{"compound": "Li2(OH)I", "space_group": "Pnma", "method": "DFT-r2SCAN", "rms vibrational amplitude of lithium along a single axis at T = 0 K [angstrom]": 0.095, "rms vibrational amplitude of oxygen along a single axis at T = 0 K [angstrom]": 0.072, "rms vibrational amplitude of hydrogen along a single axis at T = 0 K [angstrom]": 0.151, "rms vibrational amplitude of iodine along a single axis at T = 0 K [angstrom]": 0.054}
{"compound": "alpha-Ce(SO4)2·4H2O", "system": "mobile holes (h⁺)", "method": "r2SCAN with spin–orbit coupling", "remark": "The undoped crystal's own electrons and holes change the coefficient by 10 μV/K or more up to 10¹⁸ per cm³ at 900 K, and the second set's often at heavier doping and lower temperature too. Those values hang on the gap, and on giving electrons and holes the same relaxation time. r2SCAN usually makes a gap too narrow. HSE06 gives these bands a gap of 2.56 eV; The holes are so heavy that they may hop rather than move in bands, which the calculation assumes", "thermopower at 600 K for a doping level of 1e+18 cm⁻³ [μV/K]": 826, "thermopower at 600 K for a doping level of 1e+19 cm⁻³ [μV/K]": 628, "thermopower at 600 K for a doping level of 1e+20 cm⁻³ [μV/K]": 430, "thermopower at 600 K for a doping level of 1e+21 cm⁻³ [μV/K]": 232}
{"compound": "CuZrTiO5", "space_group": "P212121", "system": "at 300 K", "method": "DFT-r2SCAN", "phonon frequency at which cumulative κ_lat reaches 50% of the total [cm-1]": 62, "phonon frequency at which cumulative κ_lat reaches 90% of the total [cm-1]": 260}
{"compound": "Mn3O8Zn2", "space_group": "P6_3mc, hexagonal", "method": "r2SCAN+U", "highest lattice vibrational frequency [cm-1]": 727, "average phonon wavenumber [cm-1]": 406, "first-moment Debye temperature [K]": 778, "width of the largest phonon bandgap [cm-1]": 0, "zero-point vibrational energy (ZPVE) [meV atom⁻¹]": 75.4, "mass-specific isochoric heat capacity at 298 K [J/(g K)]": 0.550}
{"compound": "6H-perovskite Ba3Ir2O9Zr", "system": "calculated at 300 K", "method": "DFT-r2SCAN", "size of cubic forces relative to harmonic forces in per cent for classical thermal motion": 16, "Γ_4ph as a percentage of Γ_total for heat-carrying phonons": 6, "percentage of κ_lat carried by phonon coherences": 7}
{"compound": "BiCs3", "space_group": "Fm-3m, cubic", "system": "mobile holes (h⁺)", "method": "HSE06 with spin–orbit coupling", "thermopower at 900 K for a doping level of 1e+18 cm⁻³ [μV/K]": -140, "thermopower at 900 K for a doping level of 1e+19 cm⁻³ [μV/K]": 363, "thermopower at 900 K for a doping level of 1e+20 cm⁻³ [μV/K]": 295, "thermopower at 900 K for a doping level of 1e+21 cm⁻³ [μV/K]": 116}
{"compound": "GdO16V4Y3", "space_group": "C222, orthorhombic", "method": "DFT-r2SCAN", "rms vibrational amplitude of gadolinium along a single axis at T = 0 K [angstrom]": 0.031, "rms vibrational amplitude of yttrium along a single axis at T = 0 K [angstrom]": 0.035, "rms vibrational amplitude of vanadium along a single axis at T = 0 K [angstrom]": 0.037, "rms vibrational amplitude of oxygen along a single axis at T = 0 K [angstrom]": 0.061}
{"compound": "TiP2Se6", "space_group": "R3", "method": "r2SCAN+rVV10 and r2SCAN", "wavenumber of the most intense infrared band [cm-1]": 246, "integrated molar absorption coefficient of the strongest IR band [km/mol]": 1470, "total infrared absorption intensity [km/mol]": 3139, "highest polar LO phonon frequency [cm-1]": 514}